| Compound | Functional | Remark | Result |
|---|---|---|---|
| amorphous Ge35Se65 | r²SCAN+rVV10 | a learned potential made the glass | specific heat capacity in the harmonic approximation at 500 K 0.318 kJ/(kg K); specific heat capacity in the harmonic approximation at 600 K 0.320 kJ/(kg K) |
| Si$_{0.66}$Zr$_{0.23}$Zn$_{0.11}$O$_{1.89}$ glass | r²SCAN+rVV10 | a learned potential made the glass | specific heat capacity in the harmonic approximation at 100 K 0.236 kJ/(kg K); specific heat capacity in the harmonic approximation at 150 K 0.359 kJ/(kg K); specific heat capacity in the harmonic approximation at 200 K 0.458 kJ/(kg K); specific heat capacity in the harmonic approximation at 250 K 0.539 kJ/(kg K); specific heat capacity in the harmonic approximation at 300 K 0.604 kJ/(kg K); specific heat capacity in the harmonic approximation at 400 K 0.701 kJ/(kg K) |
| La$_{0.44}$Ca$_{0.3}$Ti$_{0.26}$ glass | DFT-r2SCAN | a learned potential made the glass; the alloy has partly unmixed | specific heat capacity in the harmonic approximation at 100 K 0.233 kJ/(kg K); specific heat capacity in the harmonic approximation at 150 K 0.262 kJ/(kg K); specific heat capacity in the harmonic approximation at 200 K 0.274 kJ/(kg K); specific heat capacity in the harmonic approximation at 250 K 0.280 kJ/(kg K); specific heat capacity in the harmonic approximation at 300 K 0.283 kJ/(kg K); specific heat capacity in the harmonic approximation at 400 K 0.287 kJ/(kg K) |
| amorphous Si38B37H25 at 2.259 g/cm³ | r²SCAN+rVV10 | a learned potential made the glass | specific heat capacity in the harmonic approximation at 100 K 0.275 kJ/(kg K); specific heat capacity in the harmonic approximation at 150 K 0.453 kJ/(kg K); specific heat capacity in the harmonic approximation at 200 K 0.621 kJ/(kg K); specific heat capacity in the harmonic approximation at 250 K 0.772 kJ/(kg K); specific heat capacity in the harmonic approximation at 300 K 0.900 kJ/(kg K); specific heat capacity in the harmonic approximation at 400 K 1.09 kJ/(kg K) |
| Fe$_{0.45}$W$_{0.14}$Mn$_{0.12}$B$_{0.29}$ glass | DFT-r2SCAN | a learned potential made the glass | specific heat capacity in the harmonic approximation at 100 K 0.171 kJ/(kg K); specific heat capacity in the harmonic approximation at 150 K 0.243 kJ/(kg K); specific heat capacity in the harmonic approximation at 200 K 0.289 kJ/(kg K); specific heat capacity in the harmonic approximation at 250 K 0.320 kJ/(kg K); specific heat capacity in the harmonic approximation at 300 K 0.341 kJ/(kg K); specific heat capacity in the harmonic approximation at 400 K 0.366 kJ/(kg K) |
| Si$_{0.95}$P$_{0.05}$O$_{2.02}$ glass | r²SCAN+rVV10 | a learned potential made the glass | specific heat capacity in the harmonic approximation at 500 K 0.968 kJ/(kg K); specific heat capacity in the harmonic approximation at 600 K 1.03 kJ/(kg K) |
| Ti$_{0.51}$Al$_{0.31}$Zr$_{0.18}$O$_{1.845}$ glass | r²SCAN+rVV10 | a learned potential made the glass | specific heat capacity in the harmonic approximation at 500 K 0.780 kJ/(kg K); specific heat capacity in the harmonic approximation at 600 K 0.812 kJ/(kg K) |
| Si$_{0.5}$Al$_{0.37}$Mg$_{0.13}$O$_{1.685}$ glass | r²SCAN+rVV10 | a learned potential made the glass | specific heat capacity in the harmonic approximation at 500 K 0.998 kJ/(kg K); specific heat capacity in the harmonic approximation at 600 K 1.06 kJ/(kg K) |
| Sb–Te glass (10 at.% Sb and 90 at.% Te) | r²SCAN+rVV10 | a learned potential made the glass | specific heat capacity in the harmonic approximation at 100 K 0.169 kJ/(kg K); specific heat capacity in the harmonic approximation at 150 K 0.183 kJ/(kg K); specific heat capacity in the harmonic approximation at 200 K 0.189 kJ/(kg K); specific heat capacity in the harmonic approximation at 250 K 0.191 kJ/(kg K); specific heat capacity in the harmonic approximation at 300 K 0.193 kJ/(kg K); specific heat capacity in the harmonic approximation at 400 K 0.194 kJ/(kg K) |
| C-Si-O glass (14 at.% Si and 10 at.% O, balance C, mass density 2.637 g cm⁻³) | r²SCAN+rVV10 | a learned potential made the glass | specific heat capacity in the harmonic approximation at 500 K 1.13 kJ/(kg K); specific heat capacity in the harmonic approximation at 600 K 1.26 kJ/(kg K) |
| silicon magnesium oxynitride glass (Mg/(Si+Mg) = 0.27, N/(N+O) = 0.69) | r²SCAN+rVV10 | a learned potential made the glass | specific heat capacity in the harmonic approximation at 100 K 0.211 kJ/(kg K); specific heat capacity in the harmonic approximation at 150 K 0.375 kJ/(kg K); specific heat capacity in the harmonic approximation at 200 K 0.520 kJ/(kg K); specific heat capacity in the harmonic approximation at 250 K 0.642 kJ/(kg K); specific heat capacity in the harmonic approximation at 300 K 0.744 kJ/(kg K); specific heat capacity in the harmonic approximation at 400 K 0.892 kJ/(kg K) |
| amorphous Si52Al30Y18 oxide | r²SCAN+rVV10 | a learned potential made the glass | specific heat capacity in the harmonic approximation at 500 K 0.838 kJ/(kg K); specific heat capacity in the harmonic approximation at 600 K 0.886 kJ/(kg K) |
| silicon boron oxynitride glass (B/(Si+B) = 0.2, N/(N+O) = 0.5) | r²SCAN+rVV10 | a learned potential made the glass | specific heat capacity in the harmonic approximation at 500 K 1.00 kJ/(kg K); specific heat capacity in the harmonic approximation at 600 K 1.08 kJ/(kg K) |
| Fe$_{0.67}$Co$_{0.17}$W$_{0.05}$P$_{0.11}$ glass | DFT-r2SCAN | a learned potential made the glass; some cells are partly ordered | specific heat capacity in the harmonic approximation at 500 K 0.402 kJ/(kg K); specific heat capacity in the harmonic approximation at 600 K 0.406 kJ/(kg K) |
| Al$_{0.76}$B$_{0.18}$Si$_{0.06}$O$_{1.53}$ glass | r²SCAN+rVV10 | a learned potential made the glass | specific heat capacity in the harmonic approximation at 500 K 1.04 kJ/(kg K); specific heat capacity in the harmonic approximation at 600 K 1.11 kJ/(kg K) |
| W$_{0.53}$Ta$_{0.05}$B$_{0.37}$N$_{0.05}$ glass | DFT-r2SCAN | a learned potential made the glass | specific heat capacity in the harmonic approximation at 500 K 0.204 kJ/(kg K); specific heat capacity in the harmonic approximation at 600 K 0.210 kJ/(kg K) |